Calculated properties

Formula, Symmetry, Theory, Reflectance at a wavelength of 450 nm [%], Reflectance at a wavelength of 550 nm [%], Reflectance at a wavelength of 633 nm [%], Reflectance at a wavelength of 650 nm [%]
tetragonal CuCoScSi2, No. 119, r2SCAN meta-GGA, 45, 44, 53, 53
tetragonal InNi2FeN, No. 123, r2SCAN meta-GGA, 40, 41, 43, 44
tetragonal Ru3MgSc4, No. 123, r2SCAN meta-GGA, 41, 49, 54, 55
Hf4RhN2, Cmcm, r2SCAN meta-GGA, 40, 48, 55, 56